DFT results

Within r2SCAN, ZrTiFe (Imma, No. 74) is found to have a density of states at the Fermi energy of 0.53 per eV per atom.
FeB2 (iron diboride) (Pmmn, No. 59) was studied in r2SCAN, where its density of states at the Fermi energy equals 0.18 per eV per atom.